Calculated properties

MgV2O4 in P3m1, trigonal, Sn at the vanadium position (site 6 of 6), 1-in-12 replacement
functional: vdW-DF-cx
near-Fermi-level density of states (DOS, window half-width ≈ 0.4 eV): 0.550 states/eV per atom
spin polarization P close to the Fermi level: 84.23 %
total spin magnetic moment of the cell: 20.8 Bohr magnetons
maximum local spin moment: 1.766 Bohr magnetons

Ba6PdN in C2/m, monoclinic, Pb at the Pd position, dopant: Pb, 25%
functional: DFT-HSE06
near-Fermi-level density of states (DOS, window half-width ≈ 0.4 eV): 0.824 states/eV per atom

MgAg3Zn3 in P63/m, hexagonal, (10-10) surface plane, thickness t = 13.0 Å
functional: DFT (LDA)
near-Fermi-level density of states (DOS, window half-width ≈ 0.2 eV): 0.294 states/eV per atom

ZrNbSn2S8 in Pm
functional: rev-vdW-DF2
near-Fermi-level density of states (DOS, window half-width ≈ 0.4 eV): 0.227 states/eV per atom

CoNi2Cu3Al6 in Cmmm, orthorhombic, neutral Al-on-Cu antisite (next to 8 Al, 3 Cu and 3 Ni), 24 atoms/cell
functional: DFT-PBEsol
near-Fermi-level density of states (DOS, window half-width ≈ 0.4 eV): 0.286 states/eV per atom
total spin magnetic moment of the cell: 0.000 Bohr magnetons
maximum local spin moment: 0.000 Bohr magnetons

LiTl2GaF6 in P-3m1, trigonal, neutral Ga-on-Tl antisite, 30-atom cell, chemical potentials of the pure elements
functional: r2SCAN-L
remark: doubtful: it includes the strain energy of another functional's geometry
formation enthalpy: 1.03 eV

La5YO9 in P31m, trigonal, Ca at the La position (7-fold site), 1-in-10 replacement
functional: DFT-PBEsol
total spin magnetic moment of the cell: 0.996 Bohr magnetons
maximum local spin moment: 0.113 Bohr magnetons

SrNi2Ge in P63/mmc
functional: DFT-PBEsol
near-Fermi-level density of states (DOS, window half-width ≈ 0.4 eV): 0.614 states/eV per atom

SrCu7O12 in Im-3, cubic, Ni at the Cu position (4-fold site), 1-in-14 replacement
functional: DFT-HSE06
remark: doubtful: it includes the strain energy of another functional's geometry
energy of substitution: -1.50 eV

PtB in I4/mmm, (100) surface, 9.5 Å film
functional: DFT-HSE06
near-Fermi-level density of states (DOS, window half-width ≈ 0.2 eV): 0.231 states/eV per atom

Rb2PdSSe in Imm2, orthorhombic, (100) surface plane, thickness t = 7.4 Å
functional: mBEEF
ionization potential: 2.92 eV

HfPdCu in P4/mmm, tetragonal
functional: DFT-PBEsol
remark: without LO-TO splitting
highest Γ-point phonon frequency: 186 cm^-1

InAl3As2P2 in Pmm2
functional: OFR2
calculated energy gap: 1.22 eV

Au3Cu13 in Amm2, orthorhombic
functional: SOGGA
near-Fermi-level density of states (DOS, window half-width ≈ 0.4 eV): 0.294 states/eV per atom

Zr3Pt5 in P4/mmm, tetragonal, Sc at the Zr position (14-fold site), 1-in-12 replacement
functional: r2SCAN+rVV10
near-Fermi-level density of states (DOS, window half-width ≈ 0.4 eV): 0.435 states/eV per atom

ZrTe in P4/nmm
functional: vdW-DF3-opt2
heat of formation: -0.89 eV atom⁻¹